Simulation summary

- adsorbate-free rutile-type TiO2(110), ordered monolayer of the thiol C2H6S (R-SH → RS* + H*, R = ethyl, H* on a surface anion): optB88-vdW on rev-vdW-DF2 geometries (remark: not checked against measurements; sensitive to the slab's thickness; a small difference, which magnifies errors; at one density or more, not every molecule is bonded to the surface; at one density or more, protons moved, so the layer isn't quite the equation's product) grafting energy per additional molecule between grafting densities of 3.49 and 5.23 nm⁻² (negative = favourable) -0.4 eV
- adsorbate-free rutile-type SnO2(110), ordered monolayer of the thiol C6HF5S (R-SH → RS* + H*, R = pentafluorophenyl, H* on a surface anion): BEEF-vdW on rev-vdW-DF2 geometries (remark: not checked against measurements; sensitive to the slab's thickness; a small difference, which magnifies errors) grafting energy per additional molecule between grafting densities of 1.86 and 2.33 nm⁻² (negative = favourable) -1.7 eV, grafting energy per additional molecule between grafting densities of 2.33 and 3.11 nm⁻² (negative = favourable) -0.9 eV
- bare NiAl(110), ordered monolayer of the phosphonic acid C11H25O3P (R-PO(OH)2 → RPO3H* + ½ H2, R = undecyl): optB88-vdW on rev-vdW-DF2 geometries (remark: not checked against measurements; a small difference, which magnifies errors) grafting energy per additional molecule between grafting densities of 3.46 and 4.33 nm⁻² (negative = favourable) -4.4 eV
- pristine AlN(10-10), ordered monolayer of the carboxylic acid C12H22O2 (R-COOH → RCOO* + H*, R = undec-10-enyl, H* on a surface anion): rev-vdW-DF2 (remark: not checked against measurements; a small difference, which magnifies errors) grafting energy per additional molecule between grafting densities of 2.59 and 3.24 nm⁻² (negative = favourable) -5.5 eV, grafting energy per additional molecule between grafting densities of 3.24 and 4.32 nm⁻² (negative = favourable) -3.0 eV
- adsorbate-free Rh(111) surface, ordered monolayer of the thiol C11H24S (R-SH → RS* + ½ H2, R = undecyl): BEEF-vdW on rev-vdW-DF2 geometries (remark: not checked against measurements; a small difference, which magnifies errors) grafting energy per additional molecule between grafting densities of 4.02 and 4.60 nm⁻² (negative = favourable) -1.7 eV, grafting energy per additional molecule between grafting densities of 4.60 and 5.36 nm⁻² (negative = favourable) -2.5 eV
- bare wurtzite ZnO(10-10), ordered monolayer of the amine C4H11N (R-NH2 → RNH2*, R = butyl): BEEF-vdW on rev-vdW-DF2 geometries (remark: not checked against measurements; a small difference, which magnifies errors) grafting energy per additional molecule between grafting densities of 2.98 and 3.98 nm⁻² (negative = favourable) -0.9 eV, grafting energy per additional molecule between grafting densities of 3.98 and 4.47 nm⁻² (negative = favourable) -0.4 eV
- adsorbate-free Ta(110) surface, ordered monolayer of the carboxylic acid C7HF5O2 (R-COOH → RCOO* + ½ H2, R = pentafluorophenyl): rev-vdW-DF2 (remark: not checked against measurements; a small difference, which magnifies errors; at one density or more, a carboxylate has bent over, and binds through its carbon too) grafting energy per additional molecule between grafting densities of 3.26 and 3.72 nm⁻² (negative = favourable) -1.9 eV, grafting energy per additional molecule between grafting densities of 3.72 and 4.35 nm⁻² (negative = favourable) -3.1 eV
- adsorbate-free rutile-type GeO2(110), ordered monolayer of the phosphonic acid C12H27O3P (R-PO(OH)2 → RPO3H* + H*, R = dodecyl, H* on a surface anion): BEEF-vdW on rev-vdW-DF2 geometries (remark: not checked against measurements; sensitive to the slab's thickness; a small difference, which magnifies errors) grafting energy per additional molecule between grafting densities of 2.80 and 3.74 nm⁻² (negative = favourable) -1.1 eV
- clean hexagonal La2O3(0001) slab, ordered monolayer of the phosphonic acid C12H27O3P (R-PO(OH)2 → RPO3H* + H*, R = dodecyl, H* on a surface anion): r2SCAN+rVV10 on rev-vdW-DF2 geometries (remark: not checked against measurements; a small difference, which magnifies errors; at one density or more, protons moved, so the layer isn't quite the equation's product; at one density or more, includes a rearrangement of the surface) grafting energy per additional molecule between grafting densities of 2.99 and 3.74 nm⁻² (negative = favourable) -4.5 eV, grafting energy per additional molecule between grafting densities of 3.74 and 4.99 nm⁻² (negative = favourable) -0.2 eV
- adsorbate-free Al(111) surface, ordered monolayer of the phosphonic acid C18H39O3P (R-PO(OH)2 → RPO3* + H2, R = octadecyl): rev-vdW-DF2 (remark: not checked against measurements; a thicker slab binds a little more weakly; a small difference, which magnifies errors; at one density or more, the molecules pull a cation off the surface, and may etch it) grafting energy per additional molecule between grafting densities of 4.15 and 4.84 nm⁻² (negative = favourable) -8.7 eV
- bare Pt(111), ordered monolayer of the thiol C11H25NS (R-SH → RS* + ½ H2, R = 11-aminoundecyl): BEEF-vdW on rev-vdW-DF2 geometries (remark: not checked against measurements; a small difference, which magnifies errors) grafting energy per additional molecule between grafting densities of 3.75 and 4.28 nm⁻² (negative = favourable) -0.9 eV, grafting energy per additional molecule between grafting densities of 4.28 and 5.00 nm⁻² (negative = favourable) -0.5 eV
- pristine TiC(100), ordered monolayer of the thiol C12H26S (R-SH → RS* + ½ H2, R = dodecyl): rev-vdW-DF2 (remark: not checked against measurements; a small difference, which magnifies errors) grafting energy per additional molecule between grafting densities of 3.57 and 4.29 nm⁻² (negative = favourable) -0.5 eV, grafting energy per additional molecule between grafting densities of 4.29 and 5.36 nm⁻² (negative = favourable) -1.4 eV
- bare (001) surface of the monoclinic polymorph of ZrO2, ordered monolayer of the thiol C8H18S (R-SH → RS* + H*, R = octyl, H* on a surface anion): rev-vdW-DF2 (remark: not checked against measurements; the surface may rebuild to a lower form; a small difference, which magnifies errors; at one density or more, includes a rearrangement of the surface) grafting energy per additional molecule between grafting densities of 2.48 and 3.73 nm⁻² (negative = favourable) -2.1 eV
- pristine RuAl(110), ordered monolayer of the carboxylic acid C13H10O2 (R-COOH → RCOO* + ½ H2, R = biphenyl-4-yl): BEEF-vdW on rev-vdW-DF2 geometries (remark: not checked against measurements; r2SCAN+rVV10's magnetism here may be an artefact; a small difference, which magnifies errors) grafting energy per additional molecule between grafting densities of 3.19 and 3.99 nm⁻² (negative = favourable) -2.9 eV
- bare α-Al2O3(0001), ordered monolayer of the phosphonic acid C6H2F5O3P (R-PO(OH)2 → RPO3H* + H*, R = pentafluorophenyl, H* on a surface anion): r2SCAN+rVV10 on rev-vdW-DF2 geometries (remark: not checked against measurements; a small difference, which magnifies errors; at one density or more, protons moved, so the layer isn't quite the equation's product; at one density or more, includes a rearrangement of the surface) grafting energy per additional molecule between grafting densities of 2.04 and 2.56 nm⁻² (negative = favourable) -6.4 eV, grafting energy per additional molecule between grafting densities of 2.56 and 3.41 nm⁻² (negative = favourable) -2.2 eV
- adsorbate-free W(110) surface, ordered monolayer of the alcohol C10H5F17O (R-OH → RO* + ½ H2, R = 1H,1H,2H,2H-perfluorodecyl): optB88-vdW on rev-vdW-DF2 geometries (remark: not checked against measurements; a small difference, which magnifies errors) grafting energy per additional molecule between grafting densities of 2.36 and 2.83 nm⁻² (negative = favourable) -3.0 eV, grafting energy per additional molecule between grafting densities of 2.83 and 3.54 nm⁻² (negative = favourable) -2.5 eV
- bare WC(0001), ending in W, ordered monolayer of the thiol C10H5F17S (R-SH → RS* + ½ H2, R = 1H,1H,2H,2H-perfluorodecyl): rev-vdW-DF2 (remark: not checked against measurements; a small difference, which magnifies errors) grafting energy per additional molecule between grafting densities of 2.28 and 2.73 nm⁻² (negative = favourable) -3.1 eV, grafting energy per additional molecule between grafting densities of 2.73 and 3.42 nm⁻² (negative = favourable) -2.9 eV
- pristine MgO(100), ordered monolayer of the sulfonic acid C18H38O3S (R-SO3H → RSO3* + H*, R = octadecyl, H* on a surface anion): BEEF-vdW on rev-vdW-DF2 geometries (remark: not checked against measurements; a small difference, which magnifies errors) grafting energy per additional molecule between grafting densities of 3.25 and 3.79 nm⁻² (negative = favourable) 0.0 eV, grafting energy per additional molecule between grafting densities of 3.79 and 4.55 nm⁻² (negative = favourable) -3.8 eV
- pristine GaN(10-10), ordered monolayer of the carboxylic acid C3H6O2 (R-COOH → RCOO* + H*, R = ethyl, H* on a surface anion): rev-vdW-DF2 (remark: not checked against measurements; a small difference, which magnifies errors) grafting energy per additional molecule between grafting densities of 2.43 and 3.04 nm⁻² (negative = favourable) -3.5 eV, grafting energy per additional molecule between grafting densities of 3.04 and 4.06 nm⁻² (negative = favourable) -2.3 eV
- bare Pd(111), ordered monolayer of the carboxylic acid C9H18O2 (R-COOH → RCOO* + ½ H2, R = octyl): r2SCAN+rVV10 on rev-vdW-DF2 geometries (remark: not checked against measurements; r2SCAN+rVV10's magnetism here may be an artefact; a small difference, which magnifies errors) grafting energy per additional molecule between grafting densities of 3.81 and 4.36 nm⁻² (negative = favourable) -0.9 eV, grafting energy per additional molecule between grafting densities of 4.36 and 5.09 nm⁻² (negative = favourable) -0.6 eV
- 4H-SiC(0001), with one OH on each top Si atom, ordered monolayer of the aminosilane C10H17NSi (O-H* + R-SiMe2(NMe2) → O-SiMe2R* + HNMe2, R = phenyl): rev-vdW-DF2 (remark: not checked against measurements; on the hexagonally stacked one of this polytype's two terraces; a small difference, which magnifies errors) grafting energy per additional molecule between grafting densities of 2.44 and 3.05 nm⁻² (negative = favourable) 0.1 eV
- adsorbate-free Nb(110) surface, ordered monolayer of the carboxylic acid C5H10O2 (R-COOH → RCOO* + ½ H2, R = butyl): r2SCAN+rVV10 on rev-vdW-DF2 geometries (remark: not checked against measurements; a small difference, which magnifies errors; at one density or more, a carboxylate has bent over, and binds through its carbon too) grafting energy per additional molecule between grafting densities of 3.72 and 4.34 nm⁻² (negative = favourable) -3.3 eV, grafting energy per additional molecule between grafting densities of 4.34 and 5.21 nm⁻² (negative = favourable) -2.7 eV
- bare RuO2(110), ordered monolayer of the phosphonic acid C8H19O3P (R-PO(OH)2 → RPO3H* + H*, R = octyl, H* on a surface anion): optB88-vdW on rev-vdW-DF2 geometries (remark: not checked against measurements; r2SCAN+rVV10's magnetism here may be an artefact; a small difference, which magnifies errors; at one density or more, without spin, though the layer may be magnetic) grafting energy per additional molecule between grafting densities of 2.55 and 3.40 nm⁻² (negative = favourable) -2.5 eV
- bare Co(0001), ordered monolayer of the phosphonic acid C11H26NO3P (R-PO(OH)2 → RPO3H* + ½ H2, R = 11-aminoundecyl): BEEF-vdW on rev-vdW-DF2 geometries (remark: not checked against measurements; a small difference, which magnifies errors) grafting energy per additional molecule between grafting densities of 3.17 and 3.81 nm⁻² (negative = favourable) -0.4 eV, grafting energy per additional molecule between grafting densities of 3.81 and 4.76 nm⁻² (negative = favourable) -4.0 eV